formula	space group	system	functional	shortest H-V interatomic distance [angstrom]	shortest H-N interatomic distance [angstrom]	distance from H to the nearest ideal V lattice site [angstrom]
vanadium nitride	P-6m2, #187	H interstitial defect (H_i), energetically preferred site, H with 3 V and 6 N neighbors	r²SCAN	1.63	2.09	1.58